antipolar orthorhombic (Pbca) ZrO2 with La on 6.25% of the cation sites and compensating vacancies on 1.56% of the O sites, clamped to the polar phase's (001) plane at -2% biaxial strain, in its own lowest orientation, one quasi-random Zr30La2O63 cell by DFT-r2SCAN (remark: not checked against measurements) => smallest pseudocubic lattice constant 4.997 angstrom, middle pseudocubic lattice parameter 5.211 angstrom, max(apc, bpc, cpc) 5.309 angstrom
Sn at the coincidence interface of Ru(0001) with N-terminated WC-type TaN(0001), one solute atom per 1.01 nm², matched at 16:13 surface cells, rotated by 13.9°, TaN strained by 2.2% and 2.2% by RPBE (remark: the same calculation in r2SCAN missed its lab check; an idealized interface, with no sites tried inside the TaN; the fracture surfaces are metastable) => Rice-Wang change in work of separation per solute atom, solute on the Ru fracture surface (negative if embrittling) -1.87 eV
amorphous In-Ga-Zn oxide (In:Ga:Zn = 1:4:1), O atom (neighbours Ga at 1.89 Å (which has 4 O), Ga at 1.96 Å (4 O), Ga at 1.98 Å (4 O), Zn at 2.19 Å (4 O); 3.83 Å from the defect) at an O vacancy (charge +2; the missing O was bonded to 3 Ga; nearest metals Ga at 2.4 Å, Ga at 2.8 Å, Ga at 2.9 Å, Ga at 3.2 Å and Ga at 3.3 Å) by DFT-r2SCAN (remark: not checked against measurements; a learned potential made the glass; includes a lasting rearrangement of the glass; without the cell's charged background, about 0.2 eV higher per unit of positive charge; with the core hole its sign may differ) => O 1s binding energy shift in the initial-state approximation, relative to the O mean in the pristine film 1.32 eV, initial-state contribution to the O 1s binding energy shift, referenced to the same atom with no defect present 0.70 eV
a-GaZnO (Ga:Zn = 5:1), O atom (bonded to 3 Ga at 1.85 to 1.94 Å), quenched sample no. 4, free of defects by DFT-r2SCAN (remark: such values missed their lab check; a learned potential made the glass) => ¹⁷O quadrupole coupling C_Q (eQV_zz/h) 6.72 MHz, electric-field-gradient (EFG) asymmetry η 0.21
ScBr₃·HN(CH₃)₂ adduct preceding gas-phase protolysis to Sc(N(CH₃)₂)Br₂ and HBr, calculated as a singlet by ωB97X-D3(BJ) => Sc-Br bond length (bond that breaks during the reaction) 2.45 angstrom, Sc-Br Mayer bond order (bond broken by the reaction) 1.03, H-N bond length (bond that breaks during the reaction) 1.02 angstrom, H-N Mayer bond order (bond broken by the reaction) 0.94, Sc-N bond distance (bond that forms during the reaction) 2.22 angstrom, Sc–N Mayer BO (bond made in the reaction) 0.47
tetragonal SrTiO3 [I4/mcm], Mg on Ti's site next to a vacancy of O, charge +1, spin 1/2, on the O site with 4 Sr and 2 Ti at a mean 2.49 Å, about C1 symmetry, nucleus: O with 2 Ti at 1.95 to 2.23 Å and 3 Sr at 2.63 to 2.89 Å, with the most spin, mean of 2 alike by PBEsol on HSE06 geometries (remark: this charge is never the stable one; some of the distortion may be the host's own) => Fermi contact hyperfine coupling a_iso of ¹⁷O -24.4 MHz, ¹⁷O dipolar hyperfine coupling T (A∥ = a_iso + 2T) -55.1 MHz, eQV_zz/h at the ¹⁷O nucleus -4.75 MHz, atomic spin population (Voronoi partitioning) 0.364 electrons
a-InGaO (In:Ga = 1:2), O atom (bonded to 3 In and 1 Ga; 3.74 Å from the defect) at interstitial H (charge -1; as H on metal; nearest metals Ga at 1.5 Å, Ga at 1.9 Å, Ga at 2.8 Å, In at 3.0 Å and Ga at 3.1 Å) by DFT-r2SCAN (remark: such values missed their lab check; a learned potential made the glass; usually not the lowest form at this charge) => ¹⁷O quadrupole coupling C_Q (eQV_zz/h) 1.32 MHz, electric-field-gradient (EFG) asymmetry η 0.87
diamond cubic Si, (Hᵢ + Ag_Si) complex, ground-state structure at each charge state q by DFT-r2SCAN => algebraically smallest eigenvalue of Pij, the elastic dipole tensor, in the +1 charge state with EF at the valence-band edge (positive if the crystal expands) -2.1 eV, middle eigenvalue of the elastic dipole tensor, charge state +1, EF at the valence band maximum (positive for lattice expansion) 5.0 eV, largest principal value of the elastic dipole tensor in charge state +1 with the Fermi level at the VBM (positive for lattice expansion) 13.8 eV
amorphous 3:2:1 indium-gallium-zinc oxide, Ga atom (neighbours O at 1.86, 1.88, 1.94 and 2.10 Å; H at 1.63 Å; nearest metal Zn at 3.12 Å; 1.63 Å from the defect) at an O vacancy holding one H (charge +1; as H on metal; the missing O was bonded to 1 In, 2 Ga and 1 Zn; nearest metals Ga at 1.8 Å, In at 2.0 Å, Ga at 2.6 Å, Zn at 3.1 Å and Ga at 3.2 Å) by HSE06 on r2SCAN geometries (remark: such values missed their lab check; a learned potential made the glass) => nuclear quadrupole coupling constant C_Q of ⁷¹Ga -9.9 MHz, electric-field-gradient (EFG) asymmetry η 0.41
Ag [Fm-3m], W migration by the vacancy mechanism, on Ag's site, paired with a vacancy of Ag by PBEsol on r2SCAN geometries => magnetic moment of the tungsten atom in the minimum-energy configuration 0.6 μB
amorphous Ta36Al24C40, melt-quenched, atoms at rest by PBEsol + Kubo-Greenwood (remark: the same calculation in r2SCAN missed its lab check on glasses; some light atoms bonded to each other; a learned potential made the glass) => residual electrical resistivity 219 uOhm cm
a-InGaO (In:Ga = 1:1), O atom (neighbours Ga at 1.92 Å (which has 5 O), In at 2.11 Å (5 O), In at 2.23 Å (6 O), In at 2.40 Å (4 O); 2.73 Å from the defect) at an O vacancy (charge 0; the missing O was bonded to 2 In and 1 Ga; nearest metals Ga at 1.6 Å, In at 2.0 Å, In at 2.3 Å, In at 3.6 Å and In at 3.7 Å) by HSE06 on r2SCAN geometries (remark: such values missed their lab check; a learned potential made the glass) => ¹⁷O quadrupole coupling C_Q (eQV_zz/h) -2.29 MHz, electric-field-gradient (EFG) asymmetry η 0.26
interstitial oxygen near the interfaces of a HfO₂/SiO₂ bilayer dielectric on Si(001), 2.7 Å into the amorphous SiO2 from interface 2, the first interface of SiO2 with HfO2, bonded to 2 Si at charge -1, bonded to 2 Si at charge -2 by DFT-r2SCAN (remark: one site in one model; shallow levels aren't counted; its rebonding leaves an atom further out short of a bond) => equilibrium charge state at EF = E_VBM of Si -1 e, q at EF = E_CBM of Si -2 e
alpha-Al₂O₃ [No. 167], (Si_Al + N_O) complex, charge +1, spin 1/2, about C1 symmetry, nucleus: Si with 5 O at 1.77 to 1.91 Å and 1 N at 1.80 Å, part of the defect, 1.8 Å from the atom with the most spin by DD-PBE0 on HSE06 geometries => atomic spin population (Voronoi partitioning) -0.003 electrons
SiN:H (Si-rich, amorphous, H content 13 at.%, model Si₅₂N₅₆H₁₆), one NH3 molecule, at the bottleneck in one periodic cell, closest contact 1.57 Å between H of the gas and N of the glass, opening centred 1.74 Å from the nearest atom of the undisturbed structure by r2SCAN+rVV10 (remark: not checked against measurements; the glass is a bond-switching model; for the intact gas, which may also react with the glass; the gas reacts beyond the saddle; a lower path may be missing) => permeation energy barrier ΔE_perm (top of the easiest pathway through the glass, with the free gas as zero) 4.38 eV, bottleneck energy of the easiest diffusion path through the glass, relative to the most stable site 4.96 eV, ZPE-corrected minus uncorrected permeation barrier 0.15 eV
aqueous conversion of [NbO(H3SiO4)2(OH)(H2O)2] (distorted octahedral, singlet, ligand bound by 2 O, protonated at O ×6) to [NbO(H3SiO4)2(OH)(H2O)] (octahedral, singlet, ligand bound by 2 O and 1 OH, protonated at O ×5 and coordinated O), balanced by liquid water; ligand, in any protonation state: silicate by PBE0-D3(BJ)/SMD//B3LYP-D4 with no outer waters (remark: not checked against measurements) => standard-state Gibbs free energy change (25 °C) 15.9 kJ mol⁻¹